Computed values

| Formula | Symmetry | Method | V/N [Å3/atom] |
|---|---|---|---|
| orthorhombic lanthanum nickel silicide LaNiSi₂ | Cmmm | r2SCAN meta-GGA | 18.1 |
| orthorhombic PrAuAl intermetallic | Pnma | r2SCAN meta-GGA | 22.6 |